Simulation summary

Ag2 Rb2 Se4 Zr1 (C222), at 1 gigapascals / WC / theoretical E_gap 1.5 eV
ordered Hg0.5Zn0.5Se (Ima2) / GGA-PBEsol / theoretical E_gap 0.0 eV
HNiOCl (Cm), spins up-up-down / evGW@r2SCAN / theoretical E_gap 6.1 eV
C10H6Cl2N2S2 (P-1) / optB88-vdW / theoretical E_gap 2.5 eV
Al4 Ga2 N3 P3 (Cm) / HSEsol / theoretical E_gap 1.0 eV
MgZnSe2 (Pmn21) / r²SCAN / theoretical E_gap 2.5 eV
rock-salt tantalum monocarbide (Fm-3m), under uniaxial strain of -0.8% in the [110] direction / BLYP / theoretical E_gap 0.0 eV
Cd2 N4 Nb1 W1 (P-6m2), at 10 gigapascals / WC / theoretical E_gap 0.0 eV
Al3 Co2 Cu1 (I4/mmm) / HISS / theoretical E_gap 0.0 eV
Al1 Cu1 Mo1 Ni1 (P4mm), (100) biaxial strain, ε = -2% / GGA-PBEsol / theoretical E_gap 0.0 eV
In3 S4 Sb1 Te2 (Cm) / r²SCAN / theoretical E_gap 1.8 eV
Mo1 Se6 Te2 W3 (Pmm2) / HSE06@PBE / theoretical E_gap 1.3 eV